Pd5Bi6 (Immm)
functional: DFT (r2SCAN)
formation energy: -0.16 eV per atom

Mg2NbVO6 (R3)
functional: r²SCAN+U
field gradient Vzz (Nb): 2.05 ×10²¹ V/m²
field gradient's asymmetry (Nb): 0.01
quadrupole coupling size (Nb): 15.9 MHz
highest NQR line (Nb): 2.65 MHz
field gradient Vzz (V): 7.99 ×10²¹ V/m²
field gradient's asymmetry (V): 0.03

CsMnInBr4 (P2_1/m)
functional: r²SCAN+U+rVV10
volume: 34.6 Å³ per atom

NiH4I2O10·6H2O (P21/c)
functional: r²SCAN+rVV10
formation energy: -0.86 eV per atom

LaFe2Al2B (P4/mmm)
functional: DFT (r2SCAN)
unscreened plasma energy of free electrons: 2.17 eV
lowest plasmon: 14.74 eV
sunlight absorbed by an opaque piece: 50 %
daylight through a 10 nm film: 31 %
mean interband ε2 from 800 to 2500 nm: 31

C11H19NO (P2_1)
functional: r²SCAN+rVV10
computed band gap: 4.48 eV

C9H8F7NSi (P-1)
functional: r²SCAN+rVV10
mean Bader charge (N): -1.07 e
mean Bader charge (H): 0.03 e
mean Bader charge (Si): 3.16 e
mean Bader charge (C): 0.31 e
mean Bader charge (F): -0.73 e

Au3Sn2Sb2 (C2/m)
functional: r²SCAN+rVV10
plasma frequency: 5.91 eV
rms Fermi velocity: 9.14 ×10⁵ m/s
resistivity times mean free path: 13.7 ×10⁻¹⁶ Ω m²
lowest plasma frequency: 4.77 eV
highest plasma frequency: 6.57 eV
resistivity times mean free path along best axis: 11.1 ×10⁻¹⁶ Ω m²

K4Pa3PuTe8 (R-3m)
functional: r²SCAN+rVV10
magnetisation: 0.22 T
spin polarisation at Fermi level: 100 %

LiPdCrO4 (Imma)
functional: r²SCAN+U
electron mass (along b): 0.99 m_e
electron mass (along a): 1.1 m_e
electron mass (along c): 1.3 m_e

Tl2Te2Se3 (C2/m)
functional: r²SCAN+rVV10
interband ε2 (0.5 eV): 12
interband ε2 (0.75 eV): 3.7
interband ε2 (1 eV): 2.4
interband ε2 (1.25 eV): 2.9
interband ε2 (1.5 eV): 5.6
interband ε2 (2 eV): 7.9

Hf3ZrC2Sb2 (P3m1)
functional: DFT (r2SCAN)
plasma frequency: 5.00 eV
rms Fermi velocity: 6.17 ×10⁵ m/s
resistivity times mean free path: 12.6 ×10⁻¹⁶ Ω m²
lowest plasma frequency: 3.81 eV
highest plasma frequency: 5.49 eV
resistivity times mean free path along best axis: 10.5 ×10⁻¹⁶ Ω m²

K2NaMnF6 (I4/mmm)
functional: r²SCAN+U
formation energy: -3.02 eV per atom

Ba2NiIr3Sn4 (P-4m2)
functional: DFT (r2SCAN)
interband ε2 (0.5 eV): 62
interband ε2 (0.75 eV): 50
interband ε2 (1 eV): 31
interband ε2 (1.25 eV): 25
interband ε2 (1.5 eV): 19
interband ε2 (2 eV): 16

Cs3UF8 (P6_3mc)
functional: r²SCAN+U
electrons per atom (filled shells, Cs 5p): 5.9
band centre from the valence band top (filled shells, Cs 5p): -5.88 eV
electrons per atom (filled shells, U 6d): 1.3
band centre from the valence band top (filled shells, U 6d): -4.59 eV
electrons per atom (filled shells, U 5f): 2.3
band centre from the valence band top (filled shells, U 5f): -2.29 eV

Y5Sc (P-62m)
functional: DFT (r2SCAN)
formation energy: 0.02 eV per atom

Cs2CaMgSb2 (P-4m2)
functional: r²SCAN+rVV10
nearest neighbours (Ca–Sb): 3.06 Å
nearest neighbours (Mg–Sb): 3.06 Å
nearest neighbours (Cs–Sb): 3.96 Å

Ca2WMoO6 (C2/m)
functional: r²SCAN+U shifted to the HSE06 gap
refractive index at long wavelengths: 2.32
electronic permittivity: 5.40
refractive index at 589 nm: 2.44
birefringence at long wavelengths: 0.029
birefringence at 589 nm: 0.093
onset of direct absorption at 1 per μm: 1.78 eV

CH3ClN4O4 (P21/c)
functional: r²SCAN+rVV10
hole mass (along a): 5.6 m_e

ScVGe (I4/mmm)
functional: r²SCAN with spin–orbit coupling
orbital moments (spins along c, V): -0.025 μB
orbital moments (spins along a, V): -0.021 μB

Nb2VIr9 (P4/mmm)
functional: DFT (r2SCAN)
states at the Fermi level per eV per atom of its element (Nb 4d): 0.20
states at the Fermi level per eV per atom of its element (V 3d): 0.48
states at the Fermi level per eV per atom of its element (Ir 5d): 0.33

BaAc2Mn2O7 (I4/mmm)
functional: r²SCAN+U
electrons per atom (filled shells, Ac 5f): 0.4
band centre from the Fermi level (filled shells, Ac 5f): -3.63 eV
electrons per atom (filled shells, O 2p): 4.9
band centre from the Fermi level (filled shells, O 2p): -3.66 eV

Sr3MgIr8 (R3m)
functional: DFT (r2SCAN)
reflectance (450 nm): 66 %
reflectance (550 nm): 70 %
reflectance (633 nm): 71 %
reflectance (650 nm): 71 %

Nb2OsB2 (P4/mnc)
functional: DFT (r2SCAN)
colour CIELAB (L*): 78
colour CIELAB (a*): 2
colour CIELAB (b*): 4
colour CIELAB (C*): 4